First-principles data

## AlBNP in P3m1, (11-20) surface, 6.3 Å film
DFT-r2SCAN results
computed lowest direct band-gap energy E_dir: 2.256 eV